Calculated properties

r2SCAN gives AgInSn2 (P4/mmm) (+4.5% shear strain between [100] and [001]) an average DOS within approximately ±0.2 eV of the Fermi level of 0.392 states/eV per atom, an average electron speed at the Fermi level of 9.643 10⁵ m/s and a shear stress of 0.199 GPa.

PBEsol predicts that rocksalt gallium arsenide (Fm-3m, No. 225) has an average DOS within approximately ±0.2 eV of the Fermi level of 0.536 states/eV per atom and an average electron speed at the Fermi level of 9.535 10⁵ m/s.

optB88-vdW predicts that BNiTa (Cmcm, No. 63) has an E_form of -0.59 eV/atom.

PBEsol gives CN₃Nb₂Ti₂ (Pm, No. 6) an atomic volume of 10.3 Å3/atom.

MACE-MPA-0 (machine-learned potential) predicts that Pd₅Ta (Cmmm, No. 65) (+2.4% isotropic strain within the (010) plane) has an atomic volume of 15.8 Å3/atom.

DD-PBE0 predicts that NbO₅V (Ama2, No. 40) ((001) in-plane biaxial strain of +3.6%, no out-of-plane cell relaxation) has a calculated Eg of 4.50 eV.

HSEsol gives CuLa₂Si₂Zn (Amm2, No. 38) an atomic volume of 21.5 Å3/atom.

r2SCAN predicts that Pd₂SnZr (P6₃/mmc, No. 194) has a calculated density of 9.457 g cm⁻³, an avg. NN distance rNN of 2.746 Å, a lattice parameter a of 4.480 Å, a cell length c of 8.543 Å and a mean bond length between the Sn site and its 6 nearest neighbours of 2.696 Å.